Calculated properties

| crystal | symmetry | system | theory | remark | result |
|---|---|---|---|---|---|
| In2AlAs3 | Imm2, #44 | (010) surface plane, 12.6 Å thick | DFT (PBEsol) | - | ionization energy 4.98 eV |
| Hf3Si2 | P4/mbm | Cu substituting for Hf (6-fold site), 1 in 18 | r2SCAN meta-GGA | - | substitutional energy 3.11 eV |
| Ba3Sr3SnGeO2 | R-3m | - | MACE-MPA-0 (machine-learned potential) | - | c44 29.33 GPa; highest Γ-point phonon frequency of the simulation cell 290.3 cm⁻¹; νH 0.226; longitudinal sound speed in the polycrystalline material 4.106 km s⁻¹; transverse acoustic velocity vT in polycrystalline form 2.442 km s⁻¹; elastic Debye temperature θD 260.4 K |
| RaAg2SnSe4 | I222, #23 | (100) surface plane, 10.5 Å thick | HISS | doubtful: the cells may differ in a second way, such as a distortion that only some of them made, so their differences needn't come from the stated change | calculated band-gap energy 1.92 eV |